Simulation summary

We ran r²SCAN on r²SCAN+rVV10 geometries on a surface Ru atom (bonded to H, 6 Al and 4 Ru; level with the adsorbate-free surface's top heavy atom; one of 2 alike) beside reacted GeH4 (split into GeH2 (on Ru) and 2 × H (on Ru)) on bare, unpassivated (110) RuAl (adsorbed at an areal density of 1.00/nm²) (remark: other products may be lower) and found that its Ru Bader charge (ground state) is -1.64 e and its Bader charge of Ru with the core hole (hole charge included) is -1.50 e.